Q: What does PBEsol on HSE06 geometries give for hafnium-site lanthanum adjacent to a hydrogen interstitial defect (La_Hf–H_i) in ferroelectric orthorhombic HfO2 (charge -1, spin 1/2, about C1 symmetry, nucleus: Hf with 7 O at 2.00 to 2.29 Å and 1 H at 2.21 Å, 2.21 Å from the atom with the most spin) (remark: this charge is never the stable one; the electron may be partly the host's own)?
A: The site spin magnetisation (Voronoi-cell integration) is 0.052 electrons.